Q: What does rev-vdW-DF2 give for the (11-20) Ta3W2Mo surface (#156) (9.1 Å slab) (remark: doubtful: it includes the strain energy of another functional's geometry)?
A: The surface energy σ is 3.07 J m-2.

Task: estimate the DFT (r2SCAN) result for the (010) Ti6WIr5 surface (#65) (6.4 Å slab).
Answer: E_vac − EF 4.51 eV

Task: estimate the DFT (r2SCAN) result for the (001) Ag2CuIn4 surface (#12) (10.8 Å slab).
Answer: E_vac − EF 4.01 eV

Task: estimate the r²SCAN+SOC result for the (100) TiVW surface (#129) (7.7 Å slab) (remark: doubtful: it includes the strain energy of another functional's geometry).
Answer: surface energy σ 2.62 J m-2